- SbVO₄ (I4₁md), neutral oxygen vacancy (next to 2 Sb and 1 V), supercell size: 24 atoms: AK13 total spin moment per cell 6 Bohr magnetons, largest atomic spin magnetic moment 1.907 Bohr magnetons
- CaLaAl₂Si₂ (C2/m): SevenNet-0 (machine-learned potential) elastic modulus C44 22.02 GPa, ν (Hill average) 0.311, polycrystalline longitudinal sound velocity 4.851 km/s, transverse wave speed c_T in a polycrystalline solid 2.540 km/s, Debye temperature (elastic) 298.0 K
- (001)-oriented Pt₅B₂ surface (C2/c), 11.4-Å-thick slab: PET-OMat-S (machine-learned potential) surface formation energy 1.5 J m⁻²
- BaCuAlSi2 (I-4m2), Sn substituting for Si, 1 in 10: r2SCAN+SOC (remark: doubtful: it includes the strain energy of another functional's geometry) substitution energy E_sub 0.0 eV